Calculated properties

formula & space group & theory & average volume per atom [A^3/atom] \\
\hline
LaAt3 & Cmcm & rVV10 & 42.8 \\